| Formula | Symmetry | Case | Method | Remark | Result |
|---|---|---|---|---|---|
| Ti7Fe5Co | Cm | - | DFT-r2SCAN | doubtful | magnetic moment 0.47 μB per atom |
| Au2MnZn | Fm-3m, no. 225 | (110)-oriented surface, 8.9 Å film | optPBE-vdW | - | magnetic moment 1.04 μB per atom |
| MgTl2ZnF6 | P4/mmm | In substituting for Tl, 25% In | r²SCAN+SOC | - | theoretical widest gap near the Fermi level 3.009 eV; theoretical gap between filled and empty levels 3.009 eV |
| CoNi2Pt | I-4m2, no. 119 | (100)-oriented surface, 7.2 Å film | HISS | doubtful: the cells may be in different spin or electronic states, so their differences needn't come from the stated change | work function 4.16 eV |